Simulation summary

α-cristobalite SiO$_2$(101) surface with 4.9 single silanol groups/nm², reaction O-SiHCl2* + OH → O-SiCl2* + H2O (hydrogen abstraction by a radical; following O-H* + SiHCl3 → O-SiHCl2* + HCl; the grafted Si is bonded to one O of the surface), 1.63 nm² cell by rev-vdW-DF2//r²SCAN+rVV10 (remark: not checked against measurements; a higher saddle may lie on the way; depends by tenths of an eV on whether the radical is hydrogen-bonded; depends on whether the radical takes a hydrogen bond; the saddle covers only a later part of the step; the saddle covers only part of the step) -> activation barrier for the reverse reaction, starting from the adsorbed products 1.14 eV